DFT results

We ran transition-state theory on rev-vdW-DF2//r2SCAN+rVV10 on the reaction MoOCl4 → MoOCl3* + Cl* at a full inhibitor layer of 3-hexyne (bound by hexyne → C6H9* + ½ H2; 3.3 per nm²), less one molecule per cell, on bare Mo(110) surface (1.54 nm² cell, gas at 10 Pa) (remark: not checked against measurements; an upper limit; with estimated vibrations) and found that its log10 of the reaction probability per surface collision at 400 °C is 0.0.
When the gas-phase reaction Mo(MeCp)(CO)2(NO) + Si(NH2)4 → Mo(NH2)(CO)2(NO) + Si(NH2)3(cyclo[C(CH3)CHCHCHCH]) (second reactant: a molecular model of an amino group; surface modeled: silicon nitride) is calculated with transition-state theory with Eckart tunneling on ωB97M-V//ωB97X-D3(BJ) (remark: not checked against measurements; in ωB97M-V at 300 °C it's limited by the products' separation, so only an upper bound; another of the model's groups binds in the highest saddle, which may lie too low), the log10 of the ratio of reaction rate to collision rate at 100 °C in the high-pressure limit is -36.2, the log10 of the ratio of reaction rate to collision rate at 200 °C in the high-pressure limit is -28.0, the log10 of the ratio of reaction rate to collision rate at 300 °C in the high-pressure limit is -23.0 and the log10 of the ratio of reaction rate to collision rate at 400 °C in the high-pressure limit is -20.4.
When the reaction O-H* + HfCp(OMe)3 → O-Hf(C5H5)(OMe)2* + MeOH (HfCp(OMe)3 = (cyclopentadienyl)trimethoxohafnium) on OH-terminated a-WO₃ (4.1 OH/nm²) as a model for tungsten native oxide (1.46 nm² cell, gas at 10 Pa) is calculated with transition-state theory on r2SCAN+rVV10 (remark: this method missed its lab check on sticking probabilities; an upper limit; no saddle was found; one patch of a glass that a learned potential made), the log10 of the reaction probability per surface collision at 250 °C is 0.0.
When the silyl-transfer reaction Al(CH₃)₃ + Si₂H₆ → Al(SiH₃)(CH₃)₂ + SiH₃CH₃ in the gas phase is calculated with transition-state theory with Eckart tunneling on ωB97M-V//ωB97X-D3(BJ) (remark: not checked against measurements), the log10 of the ratio of reaction rate to collision rate at 100 °C in the high-pressure limit is -24.3, the log10 of the ratio of reaction rate to collision rate at 200 °C in the high-pressure limit is -20.4, the log10 of the ratio of reaction rate to collision rate at 300 °C in the high-pressure limit is -17.7 and the log10 of the ratio of reaction rate to collision rate at 400 °C in the high-pressure limit is -15.9.